DFT results

## RbAg2AsS4 (I222)
Boltzmann equation in r2SCAN+rVV10 results
mean width of the phonons, as a share of their frequency, in r2SCAN with dispersion forces at 300 K: 20.8 %